We ran r2SCAN on a sheet of ZrVSe<sub>2</sub>Te<sub>2</sub> (Pm) (2 layers) (remark: doubtful) and found that its work function is 5.08 eV.
When full-Heusler NbFe<sub>2</sub>Al(110) surface (Fm-3m) (10.5 Å film) is calculated with r2SCAN (remark: doubtful), the work function is 4.50 eV.
We ran LDA on a (001) film of Ag (about 12 Å thick, with Cu for the outermost Ag) and found that its work function is 4.72 eV.
We ran vdW-DF-cx on YInN<sub>2</sub>(110) surface (P4/mmm) (9.6 Å film) and found that its work function is 3.60 eV.
When CoAl<sub>2</sub>(11-20) surface (P-3m1) (5.5 Å film) is calculated with BLYP, the work function is 3.64 eV.
We ran LDA on RhAl<sub>3</sub>(110) surface (P4/mmm) (6.1 Å film) and found that its work function is 4.67 eV.
In the lab, CuO (tenorite, C2/c) shows a work function of 5.3 eV. When CuO(101) surface (P4<sub>2</sub>/mmc) (5.0 Å film) is calculated with PBEsol, the work function is 5.61 eV.
We ran PBE on the (10-10) surface of NiAs-type CrTe (P63/mmc) (3.6 Å film) and found that its work function is 4.59 eV.
When CoPtNi(100) surface (Imm2) (4.0 Å film) is calculated with PBE, the work function is 4.72 eV.
We ran PBEsol on a (110) film of GaBi (about 13 Å thick) and found that its work function is 4.12 eV.
As measured, LaS (phase not stated) has a work function of 3.73 eV (1500 K, thermionic emission). We ran PBEsol on rock-salt LaS(001) surface (Fm-3m) (8.7 Å film) and found that its work function is 2.20 eV.
We ran PBEsol on PdRu<sub>3</sub>(111) surface (Pm-3m) (8.7 Å film) and found that its work function is 5.17 eV.
When a sheet of HfPtSe2Te2 (Pm) (1 layer) is calculated with r2SCAN, the work function is 4.38 eV.
We ran revPBE on the (100) surface of TiWNi4 (C2/m) (3.9 Å film) and found that its work function is 4.34 eV.
We ran PBE on the (010) surface of Fe5Co (Cmmm) (4.0 Å film) and found that its work function is 4.78 eV.
We ran LDA on Pt<sub>2</sub>In<sub>3</sub>Al(010) surface (Cmmm) (12.5 Å film) and found that its work function is 4.55 eV.